Simulation summary

Calculations on Lu3InGaN5 (Imm2) with SevenNet-0+D3(BJ) (machine-learned potential) yield a cell volume per atom of 12 A^3/atom.
With r2SCAN, we obtain for orthorhombic Nb3CuAu2Zn6 (Cmmm) a cell volume per atom of 15 A^3/atom.
Calculations on trigonal SrCaSi4 (P-3m1) with PBEsol yield a cell volume per atom of 22 A^3/atom.
With PBEsol, we obtain for tetragonal Ti2W (I4/mmm) a cell volume per atom of 16 A^3/atom.